Q: What does r2SCAN give for ScTiSb (space group I4/mmm)?
A: The per-atom electron population of the occupied Sc(3d) states is 2.0, the occupied Sc 3d band center relative to the Fermi level is -1.73 eV, the per-atom electron population of the occupied Ti(3d) states is 3.0, the occupied Ti 3d band center relative to the Fermi level is -1.32 eV, the per-atom electron population of the occupied Sb(5s) states is 1.5 and the occupied Sb 5s band center relative to the Fermi level is -10.20 eV.

Task: estimate the r2SCAN result for Ca3 Sr4 Zn2 (space group C2/m, No. 12).
Answer: elastic stiffness constant C44 3.8 GPa, elastic stiffness constant C55 6.1 GPa, elastic stiffness constant C66 14.1 GPa, elastic stiffness constant C15 -0.1 GPa, elastic stiffness constant C25 0.0 GPa and elastic stiffness constant C35 1.6 GPa

Task: estimate the r2SCAN+rVV10 shifted to the HSE06 gap result for Ba1 Eu1 F2 I2 (space group P4mm, No. 99).
Answer: static refractive index n(0) 1.87, electronic part of the relative permittivity (εel) 3.50, index of refraction at 589 nm 1.91, optical anisotropy Δn in the long-wavelength limit 0.030, birefringence (λ = 589 nm) 0.031 and Abbe coefficient 32

Task: estimate the r2SCAN result for Ba2 Pd3 Rh1 Sn4 (space group P-4m2, No. 115).
Answer: mass per unit volume 8.02 g cm⁻³